| Crystal | Symmetry | Functional | net magnetization [μB/atom] |
|---|---|---|---|
| BaRb₂As₂ | P6₃/mmc, hexagonal | HSE06 | 0.00 |
| TlPS3 | Immm | PBE | 0.00 |
| Co₃Ni₅O₁₀ | Cm, monoclinic | r2SCAN+U | 0.06 |
| HfIn₂Br₆ | Fm3̄m, cubic | r2SCAN+rVV10 | 0.00 |
| Ba2OBr2 | Ibam | r²SCAN | 0.00 |
| GdV6Sn4 | R-3m | r²SCAN | 0.57 |
| LiB₃ | P4/mbm, tetragonal | r²SCAN | 0.00 |
| Tl2LaClF4 | P4/mmm | r2SCANh | 0.00 |
| Al₂MgSc₂Si₂ | C2/m, monoclinic | PBE | 0.00 |
| SiO₂ | P2₁/c, monoclinic | PBE | 0.00 |
| SO2Cl2 | Fdd2 | r2SCAN+rVV10 | 0.00 |
| Nb₂ZrN₄ | P4/mmm, tetragonal | r²SCAN | 0.00 |